Simulation summary

1. orthorhombic ordered Hg0.5Zn0.5Te (No. 31), absolute temperature 300 K: r2SCAN+rVV10 a-axis lattice thermal conductivity of a single 100 nm grain 1.1 W m⁻¹ K⁻¹, single-grain lattice thermal conductivity κl (b axis, 100 nm grain) 0.62 W m⁻¹ K⁻¹, lattice thermal conductivity κL of an individual 100 nm crystallite along the c axis 0.79 W m⁻¹ K⁻¹
2. monoclinic barium strontium oxide BaSr5O6 (No. 12), absolute temperature 300 K: DFT (r2SCAN) a-axis lattice thermal conductivity of a single 100 nm grain 3.0 W m⁻¹ K⁻¹, single-grain lattice thermal conductivity κl (b axis, 100 nm grain) 2.7 W m⁻¹ K⁻¹, lattice thermal conductivity κL of an individual 100 nm crystallite along the c axis 3.0 W m⁻¹ K⁻¹
3. tetragonal manganese zirconium sulfide Mn2ZrS4 (No. 91), absolute temperature 300 K: DFT (r2SCAN) a-axis lattice thermal conductivity of a single 100 nm grain 1.6 W m⁻¹ K⁻¹, single-grain lattice thermal conductivity κl (b axis, 100 nm grain) 1.6 W m⁻¹ K⁻¹, lattice thermal conductivity κL of an individual 100 nm crystallite along the c axis 1.8 W m⁻¹ K⁻¹
4. rhombohedral nickel scandium tantalum oxide Ni2ScTaO6 (No. 146), absolute temperature 600 K: r2SCAN+U a-axis lattice thermal conductivity of a single 100 nm grain 3.1 W m⁻¹ K⁻¹, single-grain lattice thermal conductivity κl (b axis, 100 nm grain) 3.1 W m⁻¹ K⁻¹, lattice thermal conductivity κL of an individual 100 nm crystallite along the c axis 3.1 W m⁻¹ K⁻¹
5. trigonal lead bismuth telluride PbBi4Te7 (No. 164), absolute temperature 300 K: r2SCAN+rVV10 a-axis lattice thermal conductivity of a single 100 nm grain 1.2 W m⁻¹ K⁻¹, single-grain lattice thermal conductivity κl (b axis, 100 nm grain) 1.2 W m⁻¹ K⁻¹, lattice thermal conductivity κL of an individual 100 nm crystallite along the c axis 0.32 W m⁻¹ K⁻¹
6. triclinic VP2S6 (No. 1), absolute temperature 300 K: r2SCAN+rVV10 a-axis lattice thermal conductivity of a single 100 nm grain 6.0 W m⁻¹ K⁻¹, single-grain lattice thermal conductivity κl (b axis, 100 nm grain) 5.8 W m⁻¹ K⁻¹, lattice thermal conductivity κL of an individual 100 nm crystallite along the c axis 2.1 W m⁻¹ K⁻¹
7. orthorhombic La2CrSbO7 (No. 74), absolute temperature 600 K: r2SCAN+U a-axis lattice thermal conductivity of a single 100 nm grain 1.8 W m⁻¹ K⁻¹, single-grain lattice thermal conductivity κl (b axis, 100 nm grain) 2.1 W m⁻¹ K⁻¹, lattice thermal conductivity κL of an individual 100 nm crystallite along the c axis 1.8 W m⁻¹ K⁻¹
8. rhombohedral gallium rhodium fluoride GaRhF6 (No. 148), absolute temperature 600 K: DFT (r2SCAN) a-axis lattice thermal conductivity of a single 100 nm grain 5.4 W m⁻¹ K⁻¹, single-grain lattice thermal conductivity κl (b axis, 100 nm grain) 5.4 W m⁻¹ K⁻¹, lattice thermal conductivity κL of an individual 100 nm crystallite along the c axis 7.7 W m⁻¹ K⁻¹